First-principles data

NdRh2P2 (P4/nmm) by DFT (r2SCAN) -> cell volume per atom 16.5 Å^3/atom
Ca3Bi2Sb (P63/mcm) by DFT-PBEsol -> lowest zone-center optical phonon frequency (negative if imaginary) 35.52 cm⁻¹
silicon(IV) sulfide (P2<sub>1</sub>/c, no. 14), Cr at the Si position (Cr<sub>Si</sub>), 1 of 12 replaced by MACE-MPA-0+D3(BJ) (machine-learned potential) -> substitution energy 1.12 eV
Rb<sub>2</sub>KRhCl<sub>6</sub> (P-3m1, no. 164), Te at the Cl position (Te<sub>Cl</sub>), 1 of 18 replaced by DFT (r2SCAN) -> computed highest occupied to lowest unoccupied eigenvalue gap 0.611 eV
Co<sub>4</sub>PdNi (P-6m2, no. 187), (11-20)-oriented surface, 3.8 Å thick film by DFT-PBEsol -> ⟨d<sub>NN</sub>⟩ 2.340 angstrom, geometric slab thickness excluding atomic radii 2.858 angstrom, minimum nearest-neighbour distance 2.245 angstrom
Hg3Zn3SeTe5 (Pm), Ga substituting for Hg (site 3 of 3), 1 in 6 by DFT-PBEsol (remark: doubtful) -> substitution energy 0.29 eV
Ca<sub>3</sub>Pt<sub>2</sub>Ga<sub>4</sub> (C2/m, no. 12), Co at the Pt position (Co<sub>Pt</sub>), 1 of 6 replaced by hybrid DFT (HSE06) -> substitution energy 3.08 eV
Cd<sub>5</sub>Hg<sub>3</sub>Se<sub>6</sub>Te<sub>2</sub> (P1, no. 1), As at the Te position (As<sub>Te</sub>) (next to 2 Cd and 2 Hg), 1 of 4 replaced by DFT (r2SCAN) -> substitution energy 1.30 eV
ZrAuZn<sub>4</sub> (P6/mmm, no. 191), neutral Zn vacancy (V<sub>Zn</sub>), 36-atom supercell, referenced to the pure elements by r²SCAN+SOC (remark: doubtful: it includes the strain energy of another functional's geometry) -> energy of formation 0.40 eV
Na<sub>3</sub>Cu<sub>3</sub>P<sub>2</sub>S<sub>8</sub> (P1, no. 1) by PET-OMat-S+D3(BJ) (machine-learned potential) -> cell volume per atom 19.4 Å^3/atom
tetragonal potassium tetrahydroborate, (001)-oriented surface, 9.8 Å thick film by hybrid DFT (HSE06) -> E<sub>vac</sub> − E<sub>CBM</sub> 0.64 eV
RbZnI<sub>3</sub> (C2/m, no. 12) by HISS -> computed widest band gap in the vicinity of the Fermi level 4.548 eV, computed highest occupied to lowest unoccupied eigenvalue gap 4.548 eV
RuNi (P3m1), (11-20) surface, 6.6 Å film by DFT (r2SCAN) -> density of states within about 0.2 eV of the Fermi energy 1.659 states/eV per atom
WTi<sub>2</sub>SiC<sub>4</sub> (P3m1, no. 156), Mo at the W position (Mo<sub>W</sub>), 1 of 4 replaced by DFT (r2SCAN) -> density of states within about 0.4 eV of the Fermi energy 0.326 states/eV per atom
GaAlCl4 (P21/c), (001) surface, 9.4 Å film by HSE12 -> ionization potential (IP) 7.81 eV
aluminium sulphide (C2/m, no. 12), (100)-oriented surface, 22.3 Å thick film by HSE12 -> computed minimum direct energy gap 3.034 eV [experiment: bulk Al2S3 (α, P61): band gap = 4.1 eV (300 K)]
VNi<sub>2</sub>Al (Fm-3m, no. 225), Zn at the Al position (Zn<sub>Al</sub>), 1 of 8 replaced by GAM -> density of states within about 0.4 eV of the Fermi energy 1.150 states/eV per atom
Zr<sub>3</sub>GeO<sub>8</sub> (I-42m, no. 121), Na at the Zr position (Na<sub>Zr</sub>) (8-fold site), 1 of 6 replaced by DFT (LDA) -> computed widest band gap in the vicinity of the Fermi level 3.537 eV, computed highest occupied to lowest unoccupied eigenvalue gap 0.000 eV
BeZnTe<sub>2</sub> (I-42d, no. 122) by TM -> m<sub>e</sub>* 0.35 m_0
MgCd<sub>2</sub>Zn<sub>2</sub>S<sub>5</sub> (Imm2, no. 44), (010)-oriented surface, 7.9 Å thick film by HISS+SOC (remark: doubtful: it includes the strain energy of another functional's geometry) -> surface energy 0.50 J/m2
Ta4AuC3 (P63/mmc) by r²SCAN+SOC -> density of states within about 0.4 eV of the Fermi energy 0.377 states/eV per atom
InAlPAs (Cm, no. 8), (010)-oriented surface, 4.1 Å thick film by DFT (r2SCAN) -> computed energy gap 2.23 eV
CaZn<sub>3</sub>In<sub>4</sub>N<sub>4</sub> (I4mm, no. 107) by DFT-PBEsol (remark: doubtful: the cell and its end members may not have kept one structure) -> energy relative to the composition-weighted average of CaInN and ZnInN in their P4/nmm forms 106.5 meV per atom
Ga4AlAs4Sb (R3m) by DFT-PBEsol -> heat of formation -0.28 eV per atom